compound; space group; system; method; result
ordered SnS1.5Te0.5; No. 26; -; r²SCAN+D3(BJ); "lattice constant a 3.783 Å; lattice constant b 6.504 Å; lattice constant c 12.60 Å; density 4.938 g/cm³; mean distance to the nearest neighbour 2.628 Å; mean spacing of the layers 6.302 Å"
La3RuIn; -; (10-10)-oriented film, slab thickness of about 13 Å, surface indexed in the ordered cell; DFT-PBEsol; "lattice constant a 5.878 Å; lattice constant b 7.493 Å; mean distance to the nearest neighbour 2.897 Å; height between the outermost atoms 11.12 Å"
CaAg2SiSe4; No. 23; -; DFT-r2SCAN; "lattice constant a 7.077 Å; lattice constant b 7.368 Å; lattice constant c 7.512 Å; density 5.085 g/cm³; mean distance to the nearest neighbour 2.454 Å; shortest distance between two atoms 2.284 Å"
InGa3Al4N8; No. 156; Zn substitutional on Al (site 4 of 4), 1 out of 12; DFT-r2SCAN; "lattice constant a 3.186 Å; lattice constant c 20.88 Å; mean distance from the doped site to its 4 nearest neighbours 2.024 Å; change in volume per atom 0.633 %"